DFT results

DFT (PBEsol) run on Sr3OS2 [P-3m1] finished: mean atomic volume = 23 Å³/atom
DFT (r2SCAN) run on zirconium monogermanide [P63/mmc, no. 194] finished: mean atomic volume = 21 Å³/atom
DFT (PBEsol) run on Mg2Cd3SSe4 [R3m], -1.5% biaxial strain in the (0001) plane (remark: without LO-TO splitting) finished: highest optical phonon frequency at Γ = 327 cm-1
DFT (PBEsol) run on Ti2CSi MAX phase, +1.5% biaxial strain in the (0001) plane (remark: without LO-TO splitting) finished: highest optical phonon frequency at Γ = 631 cm-1